Simulation summary

α-cristobalite SiO2(101) with 4.9 single silanols per nm², band of the antisymmetric C-H stretch of CH3 bonded to C (the higher in wavenumber of 2 such; one mode per cell) at the reacting site after the step O-MoCl4* + BEt3 → O-MoEtCl3* + BEt2Cl (earlier: MoCl5 binds at O-H and loses Cl as HCl), 1.6 nm² cell; DFT-PBEsol (remark: the product may have lower forms); mean length of the stretching bonds 1.107 Å